DFT results

| Compound | Symmetry | Case | Theory | Remark | Substitution energy [eV] |
|---|---|---|---|---|---|
| Ga4TeSeS2 | P3m1 | Br substituting for Te, 1 in 4 | DFT (LDA) | doubtful: it includes the strain energy of another functional's geometry | -0.4 |